ordered Mg0.75Zn0.25O in Cm, Zn_i by r2SCAN with HSE06 band edges (remark: further charges may be stable) => unpaired electrons (charge +2) 0.00, unpaired electrons (charge +1) 1, unpaired electrons (charge 0) 0.00
BaY4Si5O17 in P2_1/m, Mg_Y, Wyck. 4f, x/a = 0.35, y/b = 0.66, z/c = 0.02 by r2SCAN with HSE06 band edges => unpaired electrons (charge 0) 1, unpaired electrons (charge -1) 0.00
TiSnO4 in I4_1md, Sb_Sn by r2SCAN with HSE06 band edges => unpaired electrons (charge +1) 0.00, unpaired electrons (charge 0) 1, unpaired electrons (charge -1) 0.00
BaSnS3 in Pnma, vanadium incorporated on the Sn sublattice by r2SCAN+rVV10 with HSE06 band edges => unpaired electrons (charge +1) 0.00, unpaired electrons (charge 0) 1, unpaired electrons (charge -1) 2
barium tungstate-II, W_i by r2SCAN with HSE06 band edges => unpaired electrons (charge -1) 1
Ag2CuAsO4 in P1, Cu_Ag, 1a site at (0, 0, 0) by r2SCAN with HSE06 band edges => unpaired electrons (charge +1) 1, unpaired electrons (charge 0) 0.00
ordered BaZr0.5Ti0.5O3 in Fm-3m, Mn_Zr by r2SCAN with HSE06 band edges (remark: further charges may be stable) => unpaired electrons (charge +3) 4, unpaired electrons (charge +2) 1, unpaired electrons (charge 0) 3, unpaired electrons (charge -1) 4, unpaired electrons (charge -2) 5
La3BeAlS7 in P6_3, V_S, crystallographic site 6c, frac. coords. [0.11, 0.59, 0.28] by r2SCAN with HSE06 band edges (remark: further charges may be stable) => unpaired electrons (charge +2) 0.00, unpaired electrons (charge +1) 1, unpaired electrons (charge 0) 0.00
Li2HfO3 in C2/c, Hf vacancy by r2SCAN with HSE06 band edges => unpaired electrons (charge -4) 0.00
ordered MgSe0.5S0.5 in R-3m, Li_Mg by r2SCAN with HSE06 band edges (remark: further charges may be stable) => unpaired electrons (charge 0) 1, unpaired electrons (charge -1) 0.00
Sr6YAl(BO3)6 in R-3, Co on Y's site by r2SCAN with HSE06 band edges (remark: further charges may be stable) => unpaired electrons (charge +1) 1, unpaired electrons (charge -1) 3, unpaired electrons (charge -2) 2
Pt2SnS6 in C2/m, V_Sn by r2SCAN+rVV10 with HSE06 band edges (remark: further charges may be stable) => unpaired electrons (charge +1) 1, unpaired electrons (charge 0) 0.00, unpaired electrons (charge -2) 0.00
β-germanium diselenide in P2_1/c, N_Se, 4e Wyckoff site, (x, y, z) = (0.43, 0.17, 0.4) by r2SCAN+rVV10 with HSE06 band edges => unpaired electrons (charge +1) 0.00, unpaired electrons (charge 0) 1, unpaired electrons (charge -1) 0.00
Mg3TeO6 (magnesium orthotellurate) in R3, Li_Mg, 3a site at (0, 0, 0.49) by r2SCAN with HSE06 band edges (remark: further charges may be stable) => unpaired electrons (charge 0) 1, unpaired electrons (charge -1) 0.00
As2O5 (arsenic pentoxide) in P4_12_12, V_As, 4a site at (0.1, 0.1, 0) by r2SCAN with HSE06 band edges => unpaired electrons (charge +3) 0.00, unpaired electrons (charge +2) 1, unpaired electrons (charge +1) 0.00, unpaired electrons (charge 0) 1, unpaired electrons (charge -1) 0.00, unpaired electrons (charge -3) 0.00
Ca2CuZn2P3 in P6_3/mmc, Zn_Cu by r2SCAN with HSE06 band edges => unpaired electrons (charge +1) 0.00, unpaired electrons (charge 0) 1